Calculated properties

We ran HSE06 + spin-orbit coupling on electrons in the conduction band of BeCdSn<sub>2</sub>As<sub>4</sub> (space group I-42m) and found that its Seebeck coefficient at 600 K (doping 1e+18 per cm³) is -417 μV/K, its Seebeck coefficient at 600 K (doping 1e+19 per cm³) is -228 μV/K and its Seebeck coefficient at 600 K (doping 1e+20 per cm³) is -84 μV/K.
When electrons in the conduction band of C<sub>4</sub>H<sub>7</sub>ClN<sub>2</sub>Na<sub>2</sub>O<sub>4</sub>S (space group Imma) is calculated with r2SCAN + spin-orbit coupling, the Seebeck coefficient at 600 K (doping 1e+18 per cm³) is -685 μV/K, the Seebeck coefficient at 600 K (doping 1e+19 per cm³) is -487 μV/K, the Seebeck coefficient at 600 K (doping 1e+20 per cm³) is -289 μV/K and the Seebeck coefficient at 600 K (doping 1e+21 per cm³) is -95 μV/K.
We ran r2SCAN + spin-orbit coupling on p-type carriers in tetragonal potassium antimony hexafluoride (space group P4<sub>2</sub>/mcm) (remark: The holes are so heavy that they may hop rather than move in bands, which the calculation assumes) and found that its Seebeck coefficient at 600 K (doping 1e+18 per cm³) is 879 μV/K, its Seebeck coefficient at 600 K (doping 1e+19 per cm³) is 681 μV/K, its Seebeck coefficient at 600 K (doping 1e+20 per cm³) is 483 μV/K and its Seebeck coefficient at 600 K (doping 1e+21 per cm³) is 285 μV/K.
We ran HSE06 + spin-orbit coupling on p-type carriers in ordered Cd<sub>0.5</sub>Zn<sub>0.5</sub>Se (space group Pmn2<sub>1</sub>) and found that its Seebeck coefficient at 600 K (doping 1e+18 per cm³) is 567 μV/K, its Seebeck coefficient at 600 K (doping 1e+19 per cm³) is 372 μV/K, its Seebeck coefficient at 600 K (doping 1e+20 per cm³) is 197 μV/K and its Seebeck coefficient at 600 K (doping 1e+21 per cm³) is 77 μV/K.
When holes in LiNbO2 (space group R3m) is calculated with HSE06 + spin-orbit coupling, the Seebeck coefficient at 600 K (doping 1e+18 per cm³) is 542 μV/K, the Seebeck coefficient at 600 K (doping 1e+19 per cm³) is 346 μV/K, the Seebeck coefficient at 600 K (doping 1e+20 per cm³) is 163 μV/K and the Seebeck coefficient at 600 K (doping 1e+21 per cm³) is 62 μV/K.
We ran HSE06 + spin-orbit coupling on electrons in the conduction band of B2 barium monosulfide and found that its Seebeck coefficient at 600 K (doping 1e+18 per cm³) is -557 μV/K, its Seebeck coefficient at 600 K (doping 1e+19 per cm³) is -360 μV/K, its Seebeck coefficient at 600 K (doping 1e+20 per cm³) is -175 μV/K and its Seebeck coefficient at 600 K (doping 1e+21 per cm³) is -53 μV/K.
When electrons in the conduction band of lithium zinc chloride (Li<sub>2</sub>ZnCl<sub>4</sub>) (space group Fd-3m) is calculated with HSE06 + spin-orbit coupling, the Seebeck coefficient at 600 K (doping 1e+18 per cm³) is -483 μV/K, the Seebeck coefficient at 600 K (doping 1e+19 per cm³) is -289 μV/K and the Seebeck coefficient at 600 K (doping 1e+20 per cm³) is -132 μV/K.
We ran r2SCAN + spin-orbit coupling on p-type carriers in CsLi<sub>2</sub>Cl<sub>3</sub> (space group Pbcn) and found that its Seebeck coefficient at 600 K (doping 1e+18 per cm³) is 786 μV/K, its Seebeck coefficient at 600 K (doping 1e+19 per cm³) is 588 μV/K, its Seebeck coefficient at 600 K (doping 1e+20 per cm³) is 390 μV/K and its Seebeck coefficient at 600 K (doping 1e+21 per cm³) is 202 μV/K.
When electrons in the conduction band of Al<sub>2</sub>SnS<sub>4</sub> (space group Cccm) is calculated with HSE06 + spin-orbit coupling, the Seebeck coefficient at 600 K (doping 1e+18 per cm³) is -590 μV/K, the Seebeck coefficient at 600 K (doping 1e+19 per cm³) is -393 μV/K, the Seebeck coefficient at 600 K (doping 1e+20 per cm³) is -208 μV/K and the Seebeck coefficient at 600 K (doping 1e+21 per cm³) is -99 μV/K.
When p-type carriers in antiperovskite copper palladium nitride is calculated with r2SCAN + spin-orbit coupling (remark: The undoped crystal's own electrons and holes change the coefficient by 10 μV/K or more up to 10²⁰ per cm³ at 300 K, up to 10²¹ at 600 K and up to 10²¹ at 900 K, and the second set's often at heavier doping and lower temperature too. Those values, of which some even have their sign reversed, hang on the overlap, and on giving electrons and holes the same relaxation time. r2SCAN can close a real gap. HSE06 gives these bands no gap), the Seebeck coefficient at 600 K (doping 1e+18 per cm³) is 2 μV/K, the Seebeck coefficient at 600 K (doping 1e+19 per cm³) is 4 μV/K, the Seebeck coefficient at 600 K (doping 1e+20 per cm³) is 18 μV/K and the Seebeck coefficient at 600 K (doping 1e+21 per cm³) is 43 μV/K.
When electrons in the conduction band of tetragonal argentic oxide is calculated with r2SCAN + spin-orbit coupling (remark: The undoped crystal's own electrons and holes change the coefficient by 10 μV/K or more up to 10¹⁹ per cm³ at 300 K, up to 10²⁰ at 600 K and up to 10²¹ at 900 K, and the second set's often at heavier doping and lower temperature too. Those values hang on the gap, and on giving electrons and holes the same relaxation time. r2SCAN usually makes a gap too narrow. HSE06 gives these bands a gap of 0.89 eV), the Seebeck coefficient at 600 K (doping 1e+18 per cm³) is -54 μV/K, the Seebeck coefficient at 600 K (doping 1e+19 per cm³) is -81 μV/K, the Seebeck coefficient at 600 K (doping 1e+20 per cm³) is -224 μV/K and the Seebeck coefficient at 600 K (doping 1e+21 per cm³) is -124 μV/K.
We ran r2SCAN + spin-orbit coupling on electrons in the conduction band of CuPt-ordered InAs<sub>0.5</sub>P<sub>0.5</sub> (remark: The undoped crystal's own electrons and holes change the coefficient by 10 μV/K or more up to 10¹⁸ per cm³ at 900 K, and the second set's often at heavier doping and lower temperature too. Those values hang on the gap, and on giving electrons and holes the same relaxation time. r2SCAN usually makes a gap too narrow. HSE06 gives these bands a gap of 0.74 eV) and found that its Seebeck coefficient at 600 K (doping 1e+18 per cm³) is -209 μV/K and its Seebeck coefficient at 600 K (doping 1e+19 per cm³) is -81 μV/K.